DFT results

Formula	Symmetry	Case	Functional	Remark	Isotropic part of the ²⁹Si hyperfine tensor [MHz]	Anisotropic ²⁹Si hyperfine constant b (A∥ = a + 2b) [MHz]
alpha-quartz silicon dioxide	P3221, No. 154	pair made of an O interstitial and a Ge-for-Si substitution, charge +1, spin 1/2, about C1 symmetry, nucleus: Si with 4 O at 1.60 to 1.63 Å, 4.71 Å from the atom with the most spin	DD-PBE0 on HSE06 geometries	the isotropic part lacks core polarization	-0.18	-0.26
beta-trisilicon tetranitride	P63/m, No. 176	pair made of an O interstitial and a C-for-Si substitution, charge -1, spin 1/2, about C1 symmetry, nucleus: Si with 4 N at 1.71 to 1.75 Å, 1.71 Å from the atom with the most spin	r2SCAN on HSE06 geometries	this charge is never the stable one; the isotropic part lacks core polarization	32.9	-0.73